First-principles data

Task: estimate the DFT (PBEsol) result for the (010) facet of IrBa6O2 (C2/m) (6.5 Å film).
Answer: workfunction 2.12 eV

Q: What does PET-OMat-S (machine-learned potential) give for the (010) facet of ZnSc6Se5 (C2/m) (5.7 Å film)?
A: The surface energy per unit area is 0.85 J/m^2.